{"formula": "amorphous HfO2 with 6.7 F per nm²", "case": "surface Hf atom (bonded to 3 O and 3 F, and to O of the adsorbate; 2.7 Å below the adsorbate-free surface's top heavy atom) beside intact adsorbed MoO2Cl2, coverage 0.84 per nm²", "xc": "HSE06 ΔSCF on r²SCAN+rVV10 geometries", "remark": "its lab check passed, but had no case like this; one small patch, and a learned potential made the glass; the surface is metastable, as it has a lower form; its calibration, in a metal, may not carry over; at best metastable, as a reacted form is lower; less sure for a transition metal in a compound", "core-level Hf 4f7/2 binding energy (from the vacuum level of the adsorbate-free surface, calibrated to one measured line) [eV]": 22.64}